Fe2PbO4 [Fd-3m] by HSE (remark: not the ground state) -> lowest zone-center optical phonon frequency (negative if imaginary) 96.93 1/cm
delafossite copper gallium oxide [R-3m], (10-10) biaxial strain, ε∥ = +1%, ε⊥ = 0 by r²SCAN -> lowest zone-center optical phonon frequency (negative if imaginary) 132.6 1/cm
In2BP3 [I-4m2], [001] axis strained uniaxially by -3% by r²SCAN -> lowest zone-center optical phonon frequency (negative if imaginary) 56.62 1/cm, lattice thermal conductivity (κxx + κyy + κzz)/3 at 300 K 10.56 W m⁻¹ K⁻¹, 300 K lattice thermal conductivity (LTC) transverse to the c axis 11.28 W m⁻¹ K⁻¹, isotropic average of the lattice thermal conductivity tensor at 300 K in the absence of isotopic disorder 10.60 W m⁻¹ K⁻¹
Al3Ga2N4As [R3m] by GGA-PBEsol -> lowest zone-center optical phonon frequency (negative if imaginary) 30.43 1/cm
BaPtWO6 [P312] by r²SCAN -> lowest zone-center optical phonon frequency (negative if imaginary) 81.53 1/cm
Ba4MgZn3Ge4 [I-42m] by r²SCAN -> lowest zone-center optical phonon frequency (negative if imaginary) 62.48 1/cm
Cu3SbS4 [P-43m], at the lattice parameters of Cu3AsS4 by HSE -> lowest zone-center optical phonon frequency (negative if imaginary) 60.28 1/cm
V3Cr [Fm-3m] by PET-OMAD-S (machine-learned potential) -> lowest zone-center optical phonon frequency (negative if imaginary) 195.8 1/cm
Zr2WAu [Fm-3m] by PET-OMat-S (machine-learned potential) -> lowest zone-center optical phonon frequency (negative if imaginary) 112.3 1/cm
CoNi3Pd2 [P2/m] by SevenNet-l3i5 (machine-learned potential) -> lowest zone-center optical phonon frequency (negative if imaginary) 66.22 1/cm
MgCdZnS3 [R3m] by GGA-PBEsol -> lowest zone-center optical phonon frequency (negative if imaginary) 43.68 1/cm, relative permittivity εr (electronic contribution, averaged over directions) 5.420, n∞ (orientational average) 2.328, signed birefringence (nε − nω) -0.013
MgLaZn2Cd [I-4m2] by GGA-PBEsol -> lowest zone-center optical phonon frequency (negative if imaginary) 87.67 1/cm
Nb6NiGa [Pm-3] by PET-OMat-S (machine-learned potential) -> lowest zone-center optical phonon frequency (negative if imaginary) 87.29 1/cm
Ba3Bi2O8 [R-3m] by r²SCAN -> lowest zone-center optical phonon frequency (negative if imaginary) -82.98 1/cm, relative permittivity εr (electronic contribution, averaged over directions) 4.027, n∞ (orientational average) 2.007
RuMoCN [Amm2] by PET-OMat-S (machine-learned potential) -> lowest zone-center optical phonon frequency (negative if imaginary) -62.54 1/cm
Ba2ScO4 [I4/mmm] by SevenNet-0 (machine-learned potential) -> lowest zone-center optical phonon frequency (negative if imaginary) 76.76 1/cm
BaSrCa2Sb2O [I4mm] by MACE-MPA-0 (machine-learned potential) -> lowest zone-center optical phonon frequency (negative if imaginary) 59.74 1/cm
NiCuAl [Cmcm] by GGA-PBEsol -> lowest zone-center optical phonon frequency (negative if imaginary) 92.53 1/cm
4H-germanium, +1.2% (11-20) biaxial strain by PET-MAD-S 1.6 (machine-learned potential) -> lowest zone-center optical phonon frequency (negative if imaginary) 47.47 1/cm
Sc3RhIn2 [P4/mmm] by HISS -> lowest zone-center optical phonon frequency (negative if imaginary) 69.95 1/cm
Co2SnGe2 [P-3m1] by r²SCAN -> lowest zone-center optical phonon frequency (negative if imaginary) 42.57 1/cm
YRh4CuGa2 [P4/mmm] by PET-OMAD-S (machine-learned potential) -> lowest zone-center optical phonon frequency (negative if imaginary) 92.96 1/cm
Au2ZnGeTe4 [I-42m] by GGA-PBEsol -> lowest zone-center optical phonon frequency (negative if imaginary) 26.70 1/cm
Al4SbP3 [P21], at the lattice parameters of Al4SbAs3 by HSE -> lowest zone-center optical phonon frequency (negative if imaginary) 86.16 1/cm
Cd2HfZn3 [P4/mmm] by PET-OMAD-S (machine-learned potential) -> lowest zone-center optical phonon frequency (negative if imaginary) 59.36 1/cm
Rb2AgInF6 [Fm-3m] by HSE -> lowest zone-center optical phonon frequency (negative if imaginary) -65.42 1/cm
K3TaSe3S [Cm] by PET-OMAD-S (machine-learned potential) -> lowest zone-center optical phonon frequency (negative if imaginary) 41.85 1/cm
MgScPt [Cmcm], -3% biaxial strain in the (001) plane by r²SCAN -> lowest zone-center optical phonon frequency (negative if imaginary) 64.68 1/cm
Ti4WRu3 [I4/mmm] by GGA-PBEsol -> lowest zone-center optical phonon frequency (negative if imaginary) 134.3 1/cm, ρph(300 K) in the ab plane 17.43 μΩ-cm, phonon-induced electrical resistivity in the c direction at 300 K 25.16 μΩ-cm, electron-phonon coupling strength λ 0.518, mean free path le of conduction electrons at 300 K 5.997 nm
InAl3P4 [P3m1] by GGA-PBEsol -> lowest zone-center optical phonon frequency (negative if imaginary) 56.41 1/cm
CsKLi2ZrSe4 [P2], -3% [100] uniaxial strain, lateral dimensions fixed by r²SCAN -> lowest zone-center optical phonon frequency (negative if imaginary) 28.62 1/cm, relative permittivity εr (electronic contribution, averaged over directions) 3.862, n∞ (orientational average) 1.965
BaGeF4 [Amm2] by r²SCAN -> lowest zone-center optical phonon frequency (negative if imaginary) 59.41 1/cm, relative permittivity εr (electronic contribution, averaged over directions) 2.509, n∞ (orientational average) 1.584